When rhombohedral GeLiSi (No. 160) is calculated with PET-OMAD-S (machine-learned potential), the G_H is 28.90 GPa, the E_Hill is 67.67 GPa, the elastic constant C11 is 126.3 GPa, the elastic constant C12 is 34.17 GPa, the elastic constant C13 is -1.06 GPa and the elastic constant C33 is 44.96 GPa.
When orthorhombic CSi15 (No. 38) is calculated with PET-OMAD-S (machine-learned potential), the G_H is 55.30 GPa and the E_Hill is 138.6 GPa.